{"compound": "regular C-C bond with added H near the interface of SiO2 on the polar faces of 4H-SiC (model 4)", "system": "interface 1 (SiO2 on the silicon face, (0001), of 4H-SiC), 1.1 Å into the 4H-SiC", "method": "HSE06", "remark": "one site in one model; the defect moves or rebonds away from this site; not checked against measurements", "binding energy (positive if bound) relative to interstitial H 7.2 Å into the 4H-SiC (Fermi level at the CBM of 4H-SiC) [eV]": 1.09}